First-principles data

monoclinic hafnium oxide, nearest-neighbor Nb_Hf–Si_Hf pair, charge 0, spin 1/2, about C1 symmetry, nucleus: Nb with 7 O at 2.01 to 2.27 Å, part of the defect and with the most spin / DD-PBE0 on HSE06 geometries (remark: transition-metal guests' couplings missed their lab check; the orbital term is left out, and may be large) / axial ⁹³Nb hyperfine coupling b (A∥ = a + 2b) -105 MHz